Simulation summary

Q: What does r2SCAN+rVV10 give for LiCa₂AcSe₄ (space group P2/m)?
A: The average partial charge on lithium by Bader partitioning is 0.92 e, the average partial charge on calcium by Bader partitioning is 1.50 e, the average partial charge on actinium by Bader partitioning is 1.98 e and the average partial charge on selenium by Bader partitioning is -1.48 e.